First-principles data

PBEsol predicts that tetragonal AlNb$_{2}$Ta [#123] has a wavenumber of the lowest-lying optical phonon at the Brillouin zone centre (negative if imaginary) of 153.8 cm^-1, a phonon contribution to the basal-plane electrical resistivity at 300 K of 28.93 μΩ·cm, a phonon-limited electrical resistivity ρ$_{c}$ at 300 K of 26.33 μΩ·cm, an electron-phonon coupling constant λ of 0.439 and an electron MFP at 300 K of 5.161 nm.
PBEsol gives monoclinic PtNb$_{2}$Ta$_{2}$ [#8] (uniaxially strained by +3.6% along [010]) a V/N of 17.2 Å³ per atom.